DFT results

crystal	space group	theory	reflectance (450 nm) [%]	reflectance (550 nm) [%]	reflectance (633 nm) [%]	reflectance (650 nm) [%]
Co2Ni3	I4/mmm	DFT (r2SCAN)	66	64	65	65
ZnCuZrHf	F-43m, no. 216	DFT (r2SCAN)	43	52	52	52
Pt$_6$TaSc	P4/mmm, no. 123	DFT (r2SCAN)	60	57	58	57
Sn$_4$Cu$_3$RhSr$_2$	P-4m2, no. 115	DFT (r2SCAN)	43	55	65	66
Ag$_6$Mg$_5$Ge	Immm, no. 71	DFT (r2SCAN)	72	70	74	74
Fe3Rh4	I4/mmm	DFT (r2SCAN)	58	60	65	65
In$_5$PtSc	P4/mmm, no. 123	DFT (r2SCAN)	56	63	63	63
TiTa3In2C2	P3m1	DFT (r2SCAN)	48	44	47	48
Pd$_8$AsTe$_2$	C2/m, no. 12	DFT (r2SCAN)	45	50	53	55
Zn$_6$Ni$_7$Ge$_2$	Fd-3m, no. 227	DFT (r2SCAN)	38	49	58	59
AlGa$_2$AuLa	Imm2, no. 44	DFT (r2SCAN)	54	58	60	59
Ga$_2$Ag$_4$Ca	P4$_2$/mnm, no. 136	DFT (r2SCAN)	62	67	73	73
Ba$_4$ONF$_2$	P2/m, no. 10	DFT (r2SCAN)	11	7	3	3
AlIn$_2$PdRh$_2$Zr$_3$	Amm2, no. 38	DFT (r2SCAN)	52	56	55	56
Ga$_2$PtRhLa	P4/nmm, no. 129	DFT (r2SCAN)	54	51	47	49
GaNi$_2$La$_5$	I4/mcm, no. 140	DFT (r2SCAN)	61	63	63	64
CoCuNaO$_4$	P2/m, no. 10	r2SCAN+U	20	33	34	33
CaLaNi2Sb2	P63/mmc	DFT (r2SCAN)	31	38	47	47
Sn$_2$IrHf$_6$	P-62m, no. 189	DFT (r2SCAN)	47	51	53	53
AlW$_3$	Cmcm, no. 63	DFT (r2SCAN)	53	54	57	57
RhScSi	Pnma, no. 62	DFT (r2SCAN)	46	50	47	47
Sc4GaGeC2	P-6m2	DFT (r2SCAN)	41	51	57	57
InAu$_2$Ca	Fm-3m, no. 225	DFT (r2SCAN)	79	85	88	88
AlAg$_2$Y$_2$	Immm, no. 71	DFT (r2SCAN)	49	61	68	69
SnIn$_4$MgSe$_8$	R3m, no. 160	r2SCAN+rVV10	31	28	24	25
SrPtZn	Pnma	DFT (r2SCAN)	47	57	51	50
Zn$_{16}$Cu$_7$Zr$_6$	Fm-3m, no. 225	DFT (r2SCAN)	49	57	58	58
Sc6SiP2Se3	C2/m	DFT (r2SCAN)	32	35	37	37
Sn$_2$InCu	R3m, no. 160	DFT (r2SCAN)	76	73	77	78
Ir$_5$WTa$_4$	P4/mmm, no. 123	DFT (r2SCAN)	57	51	46	44
Sn$_2$PdMg$_6$	P-62m, no. 189	DFT (r2SCAN)	66	71	70	69
AlMgGe	Pnma, no. 62	DFT (r2SCAN)	65	59	56	57